{"compound": "gas-phase dissociative electron attachment e⁻ + Co(iPr-amd)2 → Co(iPr-amd)⁻ + iPr-amd", "system": "iPr-amd: N,N'-diisopropylacetamidinato", "method": "r2SCAN-D4//ωB97X-D3(BJ)", "remark": "not checked against measurements; a ground state's spin is unsure", "0 K thermochemical threshold energy [eV]": 3.48}
{"compound": "gas-phase dissociative ionization e⁻ + Te(NEtMe)2 → Te(NEtMe) + NEtMe⁺ (rearranged) + 2 e⁻", "method": "B2GP-PLYP-D3(BJ)//ωB97X-D3(BJ)", "remark": "not checked against measurements", "0 K thermochemical threshold energy [eV]": 6.90}
{"compound": "gas-phase dissociative electron attachment e⁻ + Hf(OMe)4(thf) → Hf(OMe)3(thf)⁻ (as loosely held pieces) + OCH3", "system": "thf: tetrahydrofuran", "method": "ωB97M-V//ωB97X-D3(BJ)", "remark": "not checked against measurements", "0 K thermochemical threshold energy [eV]": 5.02}
{"compound": "dissociative electron capture by gaseous Nb(SiH3)Cl4 to give Nb(SiH3)Cl3 + Cl⁻", "method": "CCSD(T)//ωB97X-D3(BJ)", "remark": "not checked against measurements", "0 K thermochemical threshold energy [eV]": -0.18}
{"compound": "the gas-phase ion-pair formation e⁻ + RhCp(vtms)(CO) → Rh(vtms)(CO)⁺ (rearranged) + Cp⁻ + e⁻", "system": "vtms: vinyltrimethylsilane", "method": "PBE0-D3(BJ)//ωB97X-D3(BJ)", "remark": "not checked against measurements", "0 K thermochemical threshold energy [eV]": 8.13}
{"compound": "gas-phase dissociative ionization e⁻ + Cu(thd)2 → Cu(thd) + thd⁺ (rearranged) + 2 e⁻", "system": "thd: 2,2,6,6-tetramethyl-3,5-heptanedionato", "method": "PBE0-D3(BJ)//ωB97X-D3(BJ)", "remark": "not checked against measurements", "0 K thermochemical threshold energy [eV]": 9.48}
{"compound": "gas-phase dissociative electron attachment e⁻ + MgCp2(NH3) → MgCp(NH3)⁻ (as loosely held pieces) + Cp", "method": "ωB97M-V//ωB97X-D3(BJ)", "remark": "not checked against measurements", "0 K thermochemical threshold energy [eV]": 2.61}
{"compound": "the gas-phase dissociative ionization e⁻ + ScH(OiPr)2 → Sc(OiPr)2⁺ + H + 2 e⁻", "method": "ωB97M-V//ωB97X-D3(BJ)", "remark": "not checked against measurements", "0 K thermochemical threshold energy [eV]": 8.64}